First-principles data

gaseous ScCl3(OH2)⁺, doublet, cation of: aquatrichloroscandium by ωB97X-D3(BJ) => largest chlorine–scandium–oxygen bond angle 115 °
gaseous ScCl3(OH2), name: aquatrichloroscandium by ωB97X-D3(BJ) => largest chlorine–scandium–oxygen bond angle 108 °
gaseous ScCl3(OMe2)⁺, doublet, cation of: trichloro(dimethyl ether)scandium by ωB97X-D3(BJ) => largest chlorine–scandium–oxygen bond angle 112 °